DFT results

Within r²SCAN+SOC, the (110) surface plane of Ir2InGa (P4/mmm) (film thickness 12.6 Å) is found to have a surface energy of 1.61 J/m2.
The (11-20) surface of Au2GeSb (R-3m) (4.0 Å film) was studied in SCAN+rVV10 (remark: doubtful: it includes the strain energy of another functional's geometry), where its surface energy equals 0.86 J/m2.
Within r2SCAN, the (110) surface plane of Cs2SrSn2S4 (C2/m) (film thickness 7.9 Å) is found to have a surface energy of 0.20 J/m2.
The (010) surface of YSc5S6 (C2/m) (5.5 Å film) was studied in BEEF-vdW (remark: doubtful: it includes the strain energy of another functional's geometry), where its surface energy equals 1.00 J/m2.
Within PBEsol, the (11-20) surface plane of CoOsF6 (R-3) (film thickness 13.0 Å) is found to have a surface energy of 0.91 J/m2.
The (101) surface plane of NiAuSn4 (P4/mmm) (film thickness 11.2 Å) was studied in PET-OMat-S (machine-learned potential), where its surface energy equals 0.36 J/m2.
The (010) surface of Zr2TiN2 (C2/m) (6.9 Å film) was studied in HSE06 (remark: doubtful: it includes the strain energy of another functional's geometry), where its surface energy equals 1.69 J/m2.
The (010) surface plane of Sc5SeS5 (P-1) (film thickness 10.9 Å) was studied in HSE12s (remark: doubtful: it includes the strain energy of another functional's geometry), where its surface energy equals 1.50 J/m2.
Within HSE12, the (010) surface plane of MgZn2S2Te (Imm2) (film thickness 10.2 Å) (remark: doubtful: it includes the strain energy of another functional's geometry) is found to have a surface energy of 0.41 J/m2.
Within PBEsol, the (110) surface plane of BeCu (Pm-3m) (film thickness 20.7 Å) is found to have a surface energy of 2.09 J/m2.
The (010) surface plane of InAl2Sb3 (Imm2) (film thickness 6.7 Å) was studied in TPSS (remark: doubtful: it includes the strain energy of another functional's geometry), where its surface energy equals 0.55 J/m2.
The (110) surface plane of Ta2MoGa (P4/mmm) (film thickness 9.4 Å) was studied in PET-MAD-S 1.6 (machine-learned potential), where its surface energy equals 2.34 J/m2.
The (001) surface plane of orthorhombic perovskite calcium ruthenium trioxide (film thickness 10.6 Å) was studied in HSE06 (remark: doubtful: it includes the strain energy of another functional's geometry), where its surface energy equals 1.31 J/m2.
The (10-10) surface plane of ZrCoC (P-62m) (film thickness 20.6 Å) was studied in r²SCAN+rVV10, where its surface energy equals 2.62 J/m2.
Within HSE06, the (100) surface plane of BaCdBiF (P4/nmm) (film thickness 4.6 Å) is found to have a surface energy of 0.42 J/m2.
Within PET-OMAD-S+D3(BJ) (machine-learned potential), the (010) surface plane of ScBi3S6 (P2_1/m) (film thickness 7.7 Å) is found to have a surface energy of 0.68 J/m2.
Within r2SCAN, the (010) surface plane of NbW2Mo3 (Cmmm) (film thickness 14.2 Å) is found to have a surface energy of 4.19 J/m2.
Within PBEsol, the (100) surface plane of FeRhCo2 (I-4m2) (film thickness 5.4 Å) is found to have a surface energy of 2.75 J/m2.
The (010) surface plane of PtSbAs (P2_1/c) (film thickness 9.4 Å) was studied in r2SCAN, where its surface energy equals 1.04 J/m2.
The (100) surface of TaPd (P4/nmm) (8.2 Å film) was studied in r²SCAN+SOC, where its surface energy equals 2.71 J/m2.
Within r²SCAN+SOC, the (010) surface plane of MgY3Ir2RhZn2 (Amm2) (film thickness 12.3 Å) (remark: doubtful: it includes the strain energy of another functional's geometry) is found to have a surface energy of 1.52 J/m2.
The (100) surface of LaRu2Si2N (I4/mmm) (6.1 Å film) was studied in r2SCAN, where its surface energy equals 2.07 J/m2.
The (001) surface plane of La3PAs2 (Immm) (film thickness 12.9 Å) was studied in r2SCAN, where its surface energy equals 1.18 J/m2.
The (010) surface plane of AgGa4Al3 (C2/m) (film thickness 4.3 Å) was studied in r2SCAN, where its surface energy equals 0.75 J/m2.